DFT results

* WO3 in P21/c, Rh at the W position (Rh(W)): r2SCAN meta-GGA (remark: this charge state isn't settled) Rh–O nearest-neighbour bond length for charge +3 1.80 angstrom, distance of the Rh atom from the lattice site, charge +3 0.24 angstrom